According to PBEsol, Al2Cu7O10 (space group C2/m) has a calculated VBM–CBM gap of 0.00 eV.
At the rev-vdW-DF2 level, alpha-SeSn shows a net magnetic moment μ of 0.00 μB/atom.
At the r2SCAN level, AlBeCuTe4Zn (space group I-4) shows a mean atomic volume of 26.4 Å³/atom.
According to r2SCAN, Cu2Ga(0001) surface (space group P-62m) has an E_surf of 1.22 J/m².
According to r2SCAN, Co2PdPt2(010) surface (space group Cmmm) (slab: large) has an Ead of O using r²SCAN of 1.44 eV.
According to r2SCAN+rVV10, Se2Si3TeZr3 (space group Cmm2) has a net magnetic moment μ of 0.00 μB/atom.
At the r2SCAN+rVV10 level, Li2Mg5BeIn2Te10 (space group P1) shows a mean atomic volume of 31.8 Å³/atom.
At the r2SCAN+rVV10 level, CuCo4Pd2Te12 (space group C2/m) shows a crystal density of 8.00 g cm⁻³, an E_hull (compound itself excluded from the hull) of 19 meV/atom, an atomization energy per atom of 3.54 eV per atom and a DOS at the Fermi level of 0.34 per eV per atom.
At the r2SCAN level, ThP2O7 (space group Pa-3) shows a net magnetic moment μ of 0.00 μB/atom.
At the HSE06 level, Mg3O8V2 (space group P4_332) shows a mean atomic volume of 11.0 Å³/atom.
At the HSE06 level, AuO2Sc (space group R-3m) shows a calculated VBM–CBM gap of 2.95 eV.
At the r2SCAN level, N9Ta7(11-23) surface (space group P321) shows an E_surf of 2.05 J/m².
At the r2SCAN+rVV10 level, defect chalcopyrite CdGa2S4(100) surface shows an E_surf of 0.73 J/m².
According to r2SCAN+rVV10, I6K4Mg (space group R-3c) has a crystal density of 3.58 g cm⁻³, an E_hull (compound itself excluded from the hull) of 12 meV/atom and an atomization energy per atom of 2.85 eV per atom.
At the DD-RSH-CAM with spin-orbit coupling level, Al2GeTe (space group I-42d) shows a calculated lowest direct band-to-band transition energy minus band gap in DD-RSH-CAM of 0.00 eV.
At the r2SCAN level, Ge6In14PdS28(010) surface (space group P-1) shows an E_surf of 0.30 J/m².
According to PBEsol, C2TiW (space group R3m) has a bulk modulus B0 of 330 GPa.
According to r2SCAN+U, Ag3O8V2 (space group P-1) (remark: the magnetic order is undecided) has a largest atom-resolved magnetic moment of 0.24 Bohr magnetons, a spontaneous magnetization of 0.06 T, a Fermi-level spin polarization magnitude of 89 % and an energy of the lowest non-ferromagnetic order relative to the ferromagnetic state of 2 meV per magnetic atom.
According to r2SCAN+rVV10, AuRuTe4 (space group P2/m) has a ΔHf of -0.17 eV per atom.
At the r2SCAN level, Al4La (space group Imma) shows a net magnetic moment μ of 0.00 μB/atom.
At the r2SCAN level, NaO3W(100) surface (space group Pnma) shows an E_surf of 1.35 J/m².
According to r2SCAN, Co2NiSn3 (space group P6/mmm) has a ΔHf of -0.01 eV per atom.
At the r2SCAN level, B6O13Zn4 (space group I-43m) shows an Eb (hydrogenic donor) of 222.72 meV, a donor Bohr radius of 4.6 Å and a static permittivity εs in the screened Coulomb potential of a point charge of 7.3.
At the RPBE against the same mixture relaxed again level, C8Hf3Mo4Ta (space group P6_3/mmc) (compare: mixture) shows a ΔE_RPBE vs. competing-phase mixture of 34 meV/atom.